Q: What does r2SCAN give for Ca₄MgPb₃Ge₄ (space group P-43m) (remark: doubtful: the cell and its end members may not have kept one structure)?
A: The ΔE_mix vs. F-43m CaMgGe and F-43m CaPbGe is 22.55 meV per atom.